DFT results

- InTe (indium(II) telluride) (R3m), under biaxial strain of -4.5% in the (0001) plane, other dimensions fixed: r²SCAN+D3(BJ) strain energy 37.55 meV per atom, average in-plane stress (σ<sub>xx</sub> + σ<sub>yy</sub>)/2 (tensile > 0) -4.076 GPa